* 4H-silicon carbide, nearest-neighbor Hᵢ–V_C pair, at the k site of C, total magnetic moment 0 μ_B for q = +1 and 1 μ_B for q = 0: HISS (remark: this method missed its lab check) transition level ε(+/0) measured from the VBM 2.29 eV, transition level ε(+/0) measured down from the CBM 1.39 eV